DFT results

Q: What does LAK give for AuMg in P6_3/mmc?
A: The density of states N(E) averaged over approximately EF ± 0.2 eV is 0.284 states/eV per atom and the mean magnitude of the group velocity on the Fermi surface is 10.32 10⁵ m/s.

Task: estimate the PET-OMat-S (machine-learned potential) result for Au2PbP2 in Cmcm (+0.75% biaxial strain in the (010) plane).
Answer: strain-induced change in total energy 1.089 meV per atom and half-trace of the in-plane stress tensor (compression negative) 1.071 GPa

Q: What does SevenNet-l3i5 (machine-learned potential) give for Ca3AuN in Pm-3m?
A: The Hill-averaged shear modulus GH is 28.14 GPa, the modulus of elasticity (Hill average) is 71.81 GPa, the stiffness matrix element C11 is 100.5 GPa, the stiffness matrix element C12 is 29.87 GPa and the stiffness matrix element C44 is 24.18 GPa.

Q: What does GGA-PBE give for BaHf2O5 in C2/m?
A: The cell volume per atom is 15.1 Å³ per atom.

Q: What does MACE-MPA-0 (machine-learned potential) give for Mg2TiGeO6 in R3 (remark: without LO-TO splitting)?
A: The top zone-centre optical mode is 684 cm-1.

Task: estimate the PET-OMat-S (machine-learned potential) result for Hf4Tl3 in P6/mmm.
Answer: Hill-averaged shear modulus GH 58.52 GPa, modulus of elasticity (Hill average) 146.8 GPa, stiffness matrix element C11 173.3 GPa, stiffness matrix element C12 69.91 GPa, stiffness matrix element C13 50.13 GPa and stiffness matrix element C33 208.2 GPa

Q: What does GGA-PBEsol give for BaPbZr2O6 in Amm2?
A: The calculated minimum direct band gap is 3.766 eV.

Task: estimate the GGA-PBEsol result for MgZn2O3 in P3m1.
Answer: bulk modulus K 135 GPa

Task: estimate the GGA-PBE result for half-Heusler LuPtBi.
Answer: density of states N(E) averaged over approximately EF ± 0.2 eV 0.080 states/eV per atom

Q: What does r2SCAN meta-GGA give for SrMgTe2 in P4/mmm?
A: The crystal density is 4.653 g/cc, the ⟨dNN⟩ is 3.199 Å, the lattice parameter along the a axis is 4.523 Å, the cell parameter along the c axis is 6.403 Å and the ⟨dNN⟩ (Te site, 6-fold coordination) is 3.200 Å.

Task: estimate the rev-vdW-DF2 result for W3MoS7Se in P3m1 (remark: doubtful: it includes the strain energy of another functional's geometry).
Answer: ΔEf -0.93 eV/atom

Q: What does PBE0@PBE give for CdZnSn2O6 in R3 (-0.5% biaxial strain in the (0001) plane)?
A: The calculated minimum direct band gap is 3.750 eV.

Task: estimate the GGA-PBEsol result for a two-dimensional structure of NbWS4 (+1% biaxial strain in its plane).
Answer: vacuum work function 5.97 eV

Q: What does DFT-LDA give for NbV4C3 in P63/mmc (at 5 GPa)?
A: The cell volume per atom is 10.3 Å³ per atom.

Q: What does r2SCAN meta-GGA give for Al2NP in P3m1 (+1.5% biaxial strain in the (0001) plane)?
A: The strain-induced change in total energy is 5.086 meV per atom and the half-trace of the in-plane stress tensor (compression negative) is 3.544 GPa.

Task: estimate the WC result for a two-dimensional structure of ordered Ge0.5Sn0.5Se2.
Answer: E_vac − E_VBM 5.81 eV

Q: What does GW (G0W0@PBEsol) give for AlVO4 in Cmmm?
A: The calculated minimum direct band gap is 1.479 eV.

Q: What does GGA-PBEsol give for Zn3S2Se in P3m1?
A: The cell volume per atom is 20.3 Å³ per atom.

Q: What does WC+SOC give for a sheet of TiSnSSe3 (+2% uniaxial strain along a shortest lattice vector) (remark: doubtful)?
A: The vacuum work function is 5.89 eV.

Q: What does GGA-PBE give for TaVO5 in Pm (at 1.5 GPa)?
A: The calculated minimum direct band gap is 1.410 eV.

Task: estimate the r2SCAN meta-GGA result for Ag3Pt in Pm-3m (+1.5% biaxial strain in the (001) plane) (remark: doubtful).
Answer: density of states N(E) averaged over approximately EF ± 0.2 eV 0.251 states/eV per atom

Task: estimate the GGA-PBEsol result for SrMnCoAs2 in I-4m2 (+0.8% biaxial strain in the (001) plane) (remark: doubtful).
Answer: strain-induced change in total energy -1.175 meV per atom

Q: What does r²SCAN+rVV10 give for In2Ga2AlP5 in R3m (-3.6% biaxial strain in the (0001) plane)?
A: The electron effective mass is 0.35 m0.

Q: What does HSE06@PBE give for a two-dimensional structure of SnSiS2Se2 (+2.4% biaxial strain in its plane) (remark: doubtful)?
A: The E_vac − E_VBM is 6.39 eV.